Zr$_{2}$HfN$_{3}$ (Immm, #71) was studied in r2SCAN, where its magnetization M equals 0.00 μB per atom.
MoMnRuRh (P4mm) was studied in r2SCAN, where its magnetization M equals 0.00 μB per atom.
Within r2SCAN, RbScP2O7 (R3m) is found to have a magnetization M of 0.00 μB per atom.
Within r2SCAN, TiYSi$_{3}$ (P6$_{3}$/mmc, #194) is found to have a magnetization M of 0.00 μB per atom.
BeCu$_{2}$SiSe$_{4}$ (I$\bar{4}$, #82) was studied in r2SCAN, where its magnetization M equals 0.00 μB per atom.
Within r2SCAN, γ-TiH (P4$_{2}$/mmc, #131) is found to have a magnetization M of 0.00 μB per atom.
AlTeBr$_{3}$Cl$_{4}$ (R3m, #160) was studied in r2SCAN+D4, where its magnetization M equals 0.00 μB per atom.
Au$_{2}$RbCs$_{4}$Cl$_{3}$ (Amm2, #38) was studied in r2SCAN+rVV10, where its magnetization M equals 0.00 μB per atom.
Within r2SCAN+D4, RhTe$_{3}$ (C2/m, #12) is found to have a magnetization M of 0.00 μB per atom.
Y4Ir3Cl2 (I4/mmm) was studied in r2SCAN+rVV10, where its magnetization M equals 0.00 μB per atom.
Within r2SCAN, BiPdDyLi (F$\bar{4}$3m, #216) (remark: 4f moments left out) is found to have a magnetization M of 0.00 μB per atom.
Within r2SCAN+D4, WSBr$_{4}$ (I4, #79) is found to have a magnetization M of 0.00 μB per atom.
SnSrP (P4/nmm, #129) was studied in optB86b-vdW, where its magnetization M equals 0.00 μB per atom.
ReLiO$_{4}$ (P2/c, #13) was studied in r2SCAN, where its magnetization M equals 0.00 μB per atom.
Al$_{4}$Mo$_{2}$Y (I4/mmm, #139) was studied in r2SCAN, where its magnetization M equals 0.00 μB per atom.
PdRhSi (P$\bar{6}$2m, #189) was studied in PBEsol, where its magnetization M equals 0.00 μB per atom.